Computed values

According to HSE, Li on the Zn site (Li_Zn) in ordered Mg0.25Zn0.75Se (space group P-43m) (ordered alloy, elemental reference states for all atomic chemical potentials) (remark: a lower state may be missing; not checked against measurements) has a defect formation enthalpy with the Fermi energy at midgap of -0.17 eV, a defect charge state q (E_F at midgap) of -1 e and a charge-state -1 formation energy (E_F at the VB maximum) of 1.15 eV.